At the r²SCAN level, an H atom (neighbours Zn at 1.77 Å (which has 3 O), In at 1.95 Å (5 O); nearest O at 2.74 and 2.82 Å; H at 1.74 Å) at an O vacancy holding two H (charge +1; as two H on metals; the missing O was bonded to 4 In and 1 Zn; nearest metals Zn at 1.9 Å, In at 2.4 Å, In at 2.6 Å, In at 2.8 Å and In at 2.8 Å) in a-In-Zn-O (cation ratio In:Zn = 5:1) (remark: a learned potential made the glass; the structure isn't a minimum in HSE06; this form is never the stable one in HSE06) shows an isotropic hyperfine coupling a_iso(¹H) of 405 MHz, a principal value of A(¹H) with the smallest magnitude of 402 MHz, a ¹H hyperfine coupling tensor principal component (intermediate in magnitude) of 403 MHz and a ¹H A-tensor principal value (largest by absolute value) of 410 MHz.